We ran DFT-r2SCAN on trigonal HfMnCrO$_6$ (space group #149) (remark: doubtful) and found that its density of states within about 0.2 eV of the Fermi level is 0.393 states/eV per atom. When cubic Sr$_2$Au$_6$In (space group #225) is calculated with DFT (LDA) (remark: doubtful), the density of states within about 0.2 eV of the Fermi level is 0.253 states/eV per atom.